Sb7Te (R3m) by r²SCAN+D4 => enthalpy of formation 0.03 eV per atom
Fe5GeB2 (I4/mcm, tetragonal) by DFT (r2SCAN) => enthalpy of formation -0.16 eV per atom
ZrV17B36 (P6/mmm, hexagonal) by DFT (r2SCAN) => enthalpy of formation -0.77 eV per atom
ordered Cu2Cd0.5Zn0.5GeO4 (Pbcm, orthorhombic) by DFT (r2SCAN) => enthalpy of formation -1.23 eV per atom